Calculations on a 4-layer stack of InSe in AbbA BaaB AbbA BaaB stacking (registry given bottom first, anions in caps) with r2SCAN+rVV10 (remark: not checked against measurements) yield a layer 1 contribution to the CBM (layers counted from the bottom) of 20 %, a layer 2 contribution to the CBM (layers counted from the bottom) of 30 %, a layer 3 contribution to the CBM (layers counted from the bottom) of 30 % and a layer 4 contribution to the CBM (layers counted from the bottom) of 20 %. With rev-vdW-DF2 with spin-orbit coupling, we obtain for a 4-layer stack of BN in Ab Bc Cb Bc stacking (registry given bottom first, anions in caps) (remark: not checked against measurements) a layer 1 contribution to the CBM (layers counted from the bottom) of 8 %, a layer 2 contribution to the CBM (layers counted from the bottom) of 33 %, a layer 3 contribution to the CBM (layers counted from the bottom) of 45 % and a layer 4 contribution to the CBM (layers counted from the bottom) of 14 %. With r2SCAN+rVV10, we obtain for AbA/CaC/AcA/CaC-stacked 4-layer MoSe2 (registry given bottom first, anions in caps) (remark: not checked against measurements) a layer 1 contribution to the CBM (layers counted from the bottom) of 8 %, a layer 2 contribution to the CBM (layers counted from the bottom) of 34 %, a layer 3 contribution to the CBM (layers counted from the bottom) of 41 % and a layer 4 contribution to the CBM (layers counted from the bottom) of 17 %. Calculations on a 4-layer stack of H-MoTe2 in AbA BaB AbA BaB stacking (registry given bottom first, anions in caps) with HSE06 on r2SCAN+rVV10 geometries (remark: not checked against measurements) yield a layer 1 contribution to the CBM (layers counted from the bottom) of 14 %, a layer 2 contribution to the CBM (layers counted from the bottom) of 36 %, a layer 3 contribution to the CBM (layers counted from the bottom) of 36 % and a layer 4 contribution to the CBM (layers counted from the bottom) of 14 %. Calculations on a 4-layer MoS2 slab with the stacking sequence AbA/BaB/AcA/CaC (registry given bottom first, anions in caps) with r2SCAN+rVV10 (remark: not checked against measurements) yield a layer 1 contribution to the CBM (layers counted from the bottom) of 0.00 %, a layer 2 contribution to the CBM (layers counted from the bottom) of 100 %, a layer 3 contribution to the CBM (layers counted from the bottom) of 0.00 % and a layer 4 contribution to the CBM (layers counted from the bottom) of 0.00 %. With r2SCAN+rVV10, we obtain for 4-layer WSe2 with AbA BcB AbA BaB stacking (registry given bottom first, anions in caps) (remark: not checked against measurements) a layer 1 contribution to the CBM (layers counted from the bottom) of 10 %, a layer 2 contribution to the CBM (layers counted from the bottom) of 23 %, a layer 3 contribution to the CBM (layers counted from the bottom) of 43 % and a layer 4 contribution to the CBM (layers counted from the bottom) of 24 %.